Calculations on a random alloy of Mg0.75Zn0.25WO4 (space group P2/c) with r2SCAN yield an enthalpy of mixing of -0.2 meV/atom, a regular solution parameter Ω of -0.006 eV per shared site, a ρ_calc of 7.15 g/cm^3 and a volume in excess of the Vegard's law prediction of 0.0 %.
With r2SCAN with HSE06 band edges, we obtain for Dy on Bi's site in AgBiS2 (space group R-3m) (in the growth that favours it most) a defect formation energy at the valence band maximum (q = 0) of 0.22 eV.
With r2SCAN+rVV10, we obtain for the (100) surface of BaAg2Te2 (space group Pnma) (top layer Ba, then Te) an isotropic surface stress f (tensile positive) of -0.8 N/m.
Calculations on Ga on Al's site next to a vacancy of O in theta-Al2O3 (space group C2/m) with PBE0 yield a (-/0) charge transition level above the VBM of 6.72 eV and a (2-/-) charge transition level above the VBM of 6.79 eV.
With r2SCAN, we obtain for the (001) surface of Ca2Ni3 (space group Cmce) (top layer Ni, then Ca) a work function φ of 3.12 eV.
Calculations on the (10-1) surface of monoclinic Sr2CaWO6 (top layer O, then O and O, from the bulk band edges) with r2SCAN yield an E_vac − E_VBM of 6.38 eV.
With r2SCAN with HSE06 band edges, we obtain for an Al_Mg center in YMgInS4 (space group Imma) (remark: further charges may be stable) a (0/+) charge transition level above the VBM of 1.70 eV and a (0/+) charge transition level below the CBM of 0.02 eV.
Calculations on the Au_Si–O_i complex in elemental silicon-I with r2SCAN yield a pairing energy for (Au_Si–O_i)^{+} from Au_Si^{+} + O_i^{0} (> 0 is attractive) of 0.55 eV, a pairing energy for (Au_Si–O_i)^{0} from Au_Si^{0} + O_i^{0} (> 0 is attractive) of 0.49 eV and a pairing energy for (Au_Si–O_i)^{-} from Au_Si^{-} + O_i^{0} (> 0 is attractive) of 0.47 eV.
With r2SCAN+rVV10, we obtain for hole self-trapping in Tc3Se4I (space group P21/c) (remark: no self-trapped carrier was found) a polaron stabilization energy of 0.00 eV.
With r2SCAN+U, we obtain for the (110) surface of ZnMo2O4 (space group Fd-3m) (top layer a half layer of MoO2, then ZnMoO2, MoO2 and ZnMoO2, from the bulk band edges) an E_vac − E_VBM of 4.73 eV.
With r2SCAN+U, we obtain for the (100) surface of cubic perovskite potassium trifluoromanganate (space group Pm-3m) (top layer KF, then MnF2, from the bulk band edges) an electron affinity (EA) of 0.43 eV.
Calculations on a random alloy of Zn0.743Sn0.257Se (space group F-43m) with HSE06 (remark: The cell didn't keep the structure that is given, since its atoms moved up to 1.4 Å from their sites and it was strained by 7%, so its values are those of a distorted form) yield a calculated band gap of 1.77 eV.
With r2SCAN, we obtain for a neutral v_In center in Ni13In9 (space group C2/m) (Wyckoff position 2b (0, 0.5, 0), in the In-rich limit) (remark: ends as Ni on In's site beside a vacancy of Ni) a defect formation energy of 0.70 eV.
Calculations on the (101) surface of TlBF4 (space group Pnma) (ending in Tl over 2 F) with r2SCAN yield an outward displacement of the outermost Tl atoms relative to the slab centre of -0.36 angstrom.
Calculations on interstitial Mg in MgBe2Te3 (space group Cc) (in the growth that favours it most) with r2SCAN+rVV10 with HSE06 band edges yield a formation energy (EF = Eg/2) of 2.70 eV.
With r2SCAN, we obtain for the Sr_Hf–Sr_Hf complex in m-hafnium(IV) oxide (remark: the host may rearrange around Sr_Hf–Sr_Hf(0); the host may rearrange around Sr_Hf(0)) a pairing energy for (Sr_Hf–Sr_Hf)^{0} from Sr_Hf^{0} + Sr_Hf^{0} (> 0 is attractive) of 1.26 eV.
With r2SCAN+U, we obtain for the (01-18) surface of calcite-type vanadium(III) borate (top layer O, then VBO, from the bulk band edges) an electron affinity (EA) of 4.50 eV.
Calculations on a Si_B center in heidornite (Na2Ca3B5O8(SO4)2(OH)2Cl) (Wyckoff position 8f (0.17, 0.01, 0.82), at the chemical potential limit most favorable to the defect) with r2SCAN with HSE06 band edges yield a formation energy (EF = Eg/2) of 1.57 eV.
With HSE06, we obtain for a W_Ta center in Li7TaO6 (space group R3) a (0/+) charge transition level above the VBM of 3.74 eV, a (0/+) charge transition level below the CBM of 2.36 eV, a (-/0) charge transition level above the VBM of 4.67 eV, a (-/0) charge transition level below the CBM of 1.42 eV, a (2-/-) charge transition level above the VBM of 5.79 eV and a (2-/-) charge transition level below the CBM of 0.31 eV.
Calculations on a Ge_Se center in 2H-tungsten(IV) selenide (under the most favorable growth conditions for the defect) with r2SCAN+rVV10 with HSE06 band edges yield a formation energy (EF = Eg/2) of 1.92 eV.
With r2SCAN, we obtain for the (100) surface of NiZnSb (space group F-43m) (top layer a half layer of Ni, then ZnSb) an outward displacement of the outermost Ni atoms relative to the slab centre of -0.37 angstrom.
Calculations on the (201) surface of Mg4ZnO5 (space group C2/m) (top layer a half layer of Zn, then O, from the bulk band edges) with HSE06 yield an E_vac − E_VBM of 5.99 eV.
With r2SCAN, we obtain for Bi12SnO20 (space group I23) a V/N of 16.4 Å³ per atom.
Calculations on a pair of As_Mn and Mn_As antisite defects in Mn3As (space group Cmcm) (charge: 0) with r2SCAN yield a formation energy of a close antisite pair of 2.47 eV.